dimerized Si(100)-(2×1) with one NH2 at the same end of every dimer in the row and one H at the opposite end, etch step (*Si)2(*SiH)Si(NH2) + H2O(g) → (*Si)2(*SiH)Si(OH) + NH3(g) (H2O replacing NH2), 1.18 nm² cell by HSE06-D3(BJ)//r²SCAN+rVV10 (remark: not checked against measurements) → adsorption energy before reaction (negative if bound) -0.52 eV, reaction energy (from the separated reactants to the separated products) -0.37 eV, reaction energy (from the separated reactants to the adsorbed products, before desorption) -0.55 eV, desorption energy of the gaseous product 0.18 eV
α-cristobalite SiO2(101) surface with a single-silanol density of 4.9 nm⁻², reaction O-Zr(NEtMe)3* + H2O → O-Zr(NEtMe)2(OH)* + HNEtMe (co-reactant's ligand exchange; following O-H* + Zr(NEtMe)4 → O-Zr(NEtMe)3* + HNEtMe; the grafted Zr is bonded to one O and one OH of the surface), 1.63 nm² cell by rev-vdW-DF2//r²SCAN+rVV10 (remark: not checked against measurements) → adsorption energy before reaction (negative if bound) -0.72 eV, reaction energy (from the separated reactants to the separated products) -0.61 eV